Computed values

first transition state in the aqueous cleavage of the Si-O bond of SiF3-OTi(OH)3 (a cluster model of a silicate of Ti) by acid hydrolysis with H3O⁺, 3 further explicit waters, etchant at 1 mol/L, associative path; at this point: Si-O forms
functional: ωB97M-V/SMD//B3LYP-D4
Wiberg bond index of the Si–O bond to the leaving group: 0.79
intrinsic atomic orbital partial charge on the central silicon atom: 2.06 e
IAO partial charge of the leaving oxygen atom: -0.88 e
Wiberg index of the developing Si···O bond: 0.22

gallium nitride, interstitial arsenic, charge +3
functional: DFT-r2SCAN
on-site IFC of As (softest axis): 12.0 eV/Å²
intermediate principal on-site spring constant k<sub>mid</sub> of arsenic: 16.8 eV/Å²
As self-force constant along the stiffest principal axis: 31.4 eV/Å²